First-principles data

| compound | symmetry | system | theory | remark | result |
|---|---|---|---|---|---|
| W on the Si site at the coincidence interface between tetragonal WSi2(110) and N-terminated TiN(111) | - | one antisite atom per 0.71 nm², matched at 4:9 surface cells, rotated by 0.2°, TiN strained by 1.2% and 0.4% | r²SCAN | not checked against measurements; an idealized interface, with no sites tried inside the TiN | free-surface segregation energy of an antisite atom from a substitutional site in bulk WSi2 to the WSi2 fracture surface (negative if bound) -4.17 eV |
| monoclinic HfO2 | P2_1/c, No. 14 | C-vacancy pair (C_O–V_O), charge +1, spin 1/2, on the O site with 4 Hf at a mean 2.20 Å and the O site with 3 Hf at a mean 2.08 Å, about C1 symmetry, nucleus: O with 4 Hf at 2.14 to 2.26 Å, 2.59 Å from the atom with the most spin | HSE | this charge is never the stable one | ¹⁷O Fermi contact term -28.3 MHz; b(¹⁷O) in A∥ = a + 2b -9.75 MHz; ¹⁷O quadrupolar coupling constant CQ 0.88 MHz; η_EFG 0.86; spin density integrated over the atom's Voronoi cell 0.063 electrons; spin-up minus spin-down s occupation in the atom's PAW sphere 0.004 electrons |
| MgO | - | vacancy on the Mg sublattice, charge +1, spin 3/2, about C2v symmetry, nucleus: O with 5 Mg at 2.01 to 2.05 Å, 3.07 Å from the atom with the most spin | PBEsol on HSE06 geometries | HSE06, which gave the structure, may spread the hole too far; the sign means little, as η is near 1 | ¹⁷O quadrupolar coupling constant CQ -0.72 MHz |
| OH-terminated amorphous SiO2 (4.1 OH nm⁻²) | - | (cyclopentadienyl)tris(dimethylamido)hafnium adsorbed on a full inhibitor layer of methanesulfonic acid (bound by MeSO3H + OH* → CH3SO3* + H2O; 3.4 per nm²), less one molecule per cell,, 1.45 nm² cell | r2SCAN+rVV10 | not checked against measurements; one patch of a glass that a learned potential made; the slab has a lower form | non-dissociative adsorption energy (negative if bound) -0.76 eV |